DFT results

Crystal, Space group, Method, Result
MgV2Rh9, P4/mmm, r²SCAN, (ρλ)_max (worst transport axis) 13.9 ×10⁻¹⁶ Ω m²
Mg3CuZn2, Cmmm, r²SCAN, E_f -0.1 eV/atom
Ba3Zn2NpO9, P-3m1, r²SCAN, E_f -2.5 eV/atom
Zr2Br3Cl3, Pm, r2SCAN+rVV10, CBM effective mass 2.00 m₀
Ti3Ga2, P4/mbm, r²SCAN, minimum Ga–Ga interatomic distance 2.47 Å; d_NN(Ti–Ga) 2.59 Å
Ta2Mn21C6, Fmm2, r²SCAN, density of states at the Fermi energy 0.50 per eV per atom
HfTi2Zn9, R-3m, r²SCAN, max. atomic-sphere spin moment m_s 0.99 μ_B
FrFeVF6, Imma, HSE06, maximum absolute site-projected moment within Fe spheres 3.45 μ_B; maximum absolute site-projected moment within V spheres 1.53 μ_B
bismuth cobaltate (BiCoO3), Pnma, r2SCAN+U, magnetization M 0.0 μ_B/atom
BaNi3, P63/mmc, r²SCAN, elastic stiffness C11 202 GPa; elastic stiffness C12 64.7 GPa; elastic stiffness C13 22.0 GPa; elastic stiffness C33 132 GPa; elastic stiffness C44 9.2 GPa
HfZr6Zn, Pm-3, r²SCAN, avg. Bader charge (Hf) -0.56 e; avg. Bader charge (Zr) 0.35 e; avg. Bader charge (Zn) -1.55 e
FeNi6Zn5, Cmmm, r²SCAN, mean Bader atomic volume of iron 10.7 Å^3; mean Bader atomic volume of nickel 12.0 Å^3; mean Bader atomic volume of zinc 11.1 Å^3
Rb2ZnCoF6, Fm-3m, r2SCAN+U, fluorine 2p occupation number per atom 5.8; occupied F 2p band center relative to the valence band maximum -3.26 eV
GeSi2Se6, C2/c, HSE06, computed electronic band gap 2.1 eV
double perovskite Sr2LuTaO6, -, r²SCAN, energy above the ground-state hull 0.0 meV/atom; cohesion energy 6.77 eV/atom; density 7.56 g/cc; ΔH_f (incl. SOC) -3.479 eV/atom
Sc4Ru2CuZn, R-3m, r²SCAN, Im ε_inter at ħω = 3 eV 11; Im ε_inter at ħω = 5 eV 8.4
Zr3Pd3Zn2Al, Amm2, r²SCAN, G 44.7 GPa; Young's modulus (Y) 121 GPa; Poisson's ratio ν 0.36; density 7.97 g/cc; K 141 GPa; A^U 1.1
Ba3Sb2S7, C2/c, r2SCAN+rVV10, CBM effective mass 1.30 m₀
CoIr, Pmma, r²SCAN, elastic stiffness C11 522 GPa; elastic stiffness C12 182 GPa; elastic stiffness C13 183 GPa; elastic stiffness C22 458 GPa; elastic stiffness C23 180 GPa; elastic stiffness C33 411 GPa
Pd7InTe2, I4/mmm, r²SCAN, Im ε_inter at ħω = 0.5 eV 43; Im ε_inter at ħω = 0.75 eV 66; Im ε_inter at ħω = 1 eV 54; Im ε_inter at ħω = 1.25 eV 38; Im ε_inter at ħω = 1.5 eV 32; Im ε_inter at ħω = 2 eV 16
GeTaF7, P21/m, r2SCAN+rVV10, fluorine 2p occupation number per atom 5.5; occupied F 2p band center relative to the valence band maximum -3.33 eV
KLi2NpBr6, R3, r2SCAN+U, avg. Bader charge (K) 0.86 e; avg. Bader charge (Li) 0.92 e; avg. Bader charge (Np) 2.01 e; avg. Bader charge (Br) -0.78 e
C6H6F4N4O8, P21/c, r2SCAN+rVV10, nitrogen 2p occupation number per atom 2.7; occupied N 2p band center relative to the valence band maximum -5.80 eV; fluorine 2p occupation number per atom 5.3; occupied F 2p band center relative to the valence band maximum -4.64 eV
V6CoAu, Pm-3, r²SCAN, magnetic moment on the cobalt atom 1.01 μ_B